zinc blende BAs, +3% biaxial strain in the (001) plane, other dimensions held by PBEsol → CBM effective mass 0.30 m0
rock salt LaSb, -3% biaxial strain in the (001) plane by PBEsol (remark: doubtful) → phonon-limited basal-plane resistivity at 300 K 30.83 μΩ-cm, phonon-induced electrical resistivity in the c direction at 300 K 38.75 μΩ-cm, λep 0.090, mean free path of electrons at 300 K 27.53 nm
2H-SnS2 (space group P-3m1), +0.5% biaxial strain in the (0001) plane by PBEsol+D3(BJ) → hole eff. mass (directional harmonic avg.) 0.417 m0
TaPd2 (space group Immm) by PET-OMAD-S (machine-learned potential) → isotropic shear modulus μ (Hill approximation) 78.95 GPa, E_VRH 211.1 GPa, Poisson's ratio (Hill) 0.337, polycrystalline longitudinal sound velocity 4.743 km/s, transverse sound velocity vt of the polycrystalline aggregate 2.353 km/s, θD^el 316.8 K
hafnium tantalum vanadium carbide HfTaVC₂ (space group R3m) by SevenNet-0 (machine-learned potential) (remark: without LO-TO splitting) → highest-frequency Γ mode without LO–TO splitting 671 cm-1
cubic Li₂S, +3% shear strain between [110] and [001] by GW (G₀W₀@PBE) → calculated energy gap 4.94 eV
fcc Au, +2% biaxial strain in the (001) plane by r2SCAN (remark: doubtful) → strain energy -0.005 meV atom⁻¹
tantalum niobium carbide TaNb₂C₃ (space group P3̄m1) by PBE → formation energy -0.66 eV/atom